Simulation summary

Within r2SCAN, an O atom (bonded to 2 Ga and 1 Zn at 1.87 to 1.93 Å) in low-density amorphous InGaZnO4 (5.53 g/cm³) (defect-free, quenched sample 7) (remark: such values missed their lab check; a learned potential made the glass) is found to have a ¹⁷O C_Q of 4.84 MHz and an EFG tensor asymmetry of 0.89.